Simulation summary

formula  symmetry  method  elastic constant C44 [GPa]  Hill-averaged Poisson ratio  longitudinal acoustic velocity (polycrystalline average) [km/s]  transverse acoustic velocity v_T in polycrystalline form [km/s]  Debye temperature from elastic constants [K]
Cd5SSeTe3  R3m  PET-MAD-S 1.6 (machine-learned potential)  11.60  0.355  3.312  1.571  166.0
TiPdAl  P6_3/mmc  EAM (force field)  12.93  0.372  4.638  2.091  273.1
Fe5Pt4Ni  P4/mmm  PET-OMat-S (machine-learned potential)  149.3  0.260  5.056  2.877  406.2
Cr3Pt12Al  P4/mmm  PET-OMat-S (machine-learned potential)  101.7  0.324  4.224  2.154  291.6